Calculations on La3NbO7 (space group Cmcm) (-1.2% uniaxial strain along [100]) with PET-MAD-S 1.6 (machine-learned potential) yield an energy relative to the unstrained structure of 1.064 meV per atom and a σ (uniaxial, tension positive) of -1.880 GPa.
With PBE, we obtain for galena (PbS) (space group Fm-3m) (+1.6% uniaxial deformation along [001]) a harmonic mean of the directional hole effective masses of 0.116 m₀. In experiments on unstrained PbS (halite, Fm-3m), the hole mass is 0.1 m_e (density-of-states).
With PBEsol, we obtain for NbMoN2 (space group P-3m1) (-1.5% biaxial strain in the (0001) plane) a strain component in the direction normal to (0001) of 1.099 %.
With revPBE+D3(BJ), we obtain for AgGaO2 (space group I-42d) (remark: doubtful) a DOS within ~0.2 eV of EF of 0.025 states/eV per atom.
Calculations on cubic BaTiO3 (space group Pm-3m) with PBEsol yield a ΔHf of -3.22 eV atom⁻¹. Experimentally, BaTiO3 (P4mm) has a formation enthalpy of -1659.8 kJ/mol (298 K).
Calculations on GaBi3Al4O12 (space group R3) with SevenNet-l3i5 (machine-learned potential) yield a lowest Γ-point phonon frequency excluding acoustic modes (imaginary reported as negative) of 74.73 cm^-1.
Calculations on ZrFe6Ge6 (space group P6/mmm) (FM ordering) with PBE yield a net magnetization of 0.86 μB/atom.
With PBE, we obtain for SnGe3 (space group P63mc) (+1.5% uniaxial strain along [0001]) a DOS within ~0.2 eV of EF of 0.066 states/eV per atom, an energy relative to the unstrained structure of 1.913 meV per atom and a σ (uniaxial, tension positive) of 1.566 GPa.